Calculated properties

DFT (PBEsol) run on Co3Si [#194], +2.4% strain along the [0001] axis, no transverse cell relaxation (remark: without LO-TO splitting) finished: top zone-centre optical mode = 348 cm-1